Computed values

According to HSE12s, the (10-10) surface plane of hexagonal ZrRhGa [P-62m, no. 189] (18.7 Å film) has a calculated Eg of 0.00 eV.
At the TM level, a neutral platinum monovacancy in tetragonal Pt2AuCu5 [I4/mmm, no. 139] (32-atom cell, from the pure elements) (remark: doubtful: it includes the strain energy of another functional's geometry) shows an energy of formation of 2.09 eV.
At the HSE level, the (100) surface plane of tetragonal LaZr2Ga2 [I4/mmm, no. 139] (6.4 Å film) (remark: doubtful: it includes the strain energy of another functional's geometry) shows a surface energy per unit area of 1.51 J m-2.
According to EAM (force field), tetragonal MgAg2Cu [I4/mmm, no. 139] has a compression modulus of 99 GPa.
At the r²SCAN level, the (010) surface of TiCoAl [Cmcm] (10.4 Å film) shows a work function Φ of 4.34 eV.
At the PET-OMat-S (machine-learned potential) level, a neutral tin monovacancy in orthorhombic Sr2SnO4 [Pbam, no. 55] (28-atom cell, from the pure elements) shows an energy of formation of 9.92 eV.
At the r²SCAN level, a (10-10) slab of BaCa3Pd (about 14 Å thick (on the ordered crystal's own axes), with Sr for the outermost Ba) shows a work function Φ of 2.73 eV.
According to GGA-PBEsol, the (101) surface plane of tetragonal EuRu2As2 [I4/mmm, no. 139] (11.6 Å film) has a surface energy per unit area of 1.63 J m-2.